r2SCAN+U gives W2O4(PO4) [P212121] a reflectance (450 nm) of 7 %, a reflectance (550 nm) of 16 %, a reflectance (633 nm) of 14 % and a reflectance (650 nm) of 23 %. DFT-r2SCAN gives hexagonal ScHfPt4Ga2 [P-6m2, No. 187] a reflectance (450 nm) of 40 %, a reflectance (550 nm) of 38 %, a reflectance (633 nm) of 47 % and a reflectance (650 nm) of 48 %. DFT-r2SCAN gives tetragonal La2AuO2 [I4/mmm, No. 139] a reflectance (450 nm) of 19 %, a reflectance (550 nm) of 14 %, a reflectance (633 nm) of 13 % and a reflectance (650 nm) of 12 %. DFT-r2SCAN predicts that hexagonal Y3PdPt2Sn3 [P-62m, No. 189] has a reflectance (450 nm) of 45 %, a reflectance (550 nm) of 51 %, a reflectance (633 nm) of 57 % and a reflectance (650 nm) of 57 %.